Computed values

β-Bi2Ti4O11 by r2SCAN → enthalpy of formation -2.8 eV per atom
Ni6InSn5 [R32] by PBEsol (remark: doubtful) → mixing energy relative to NiSn and NiIn in the P63/mmc structure -6.734 meV atom⁻¹